With CCSD(T)//ωB97X-D3(BJ), we obtain for the gas-phase dissociative ionization e⁻ + benzotriazole → C6H4N3⁺ (SMILES c1ccc2c(c1)[N]N=N2) + H + 2 e⁻ (remark: a ground state's spin is unsure) a thermodynamic threshold energy at 0 K of 13.41 eV.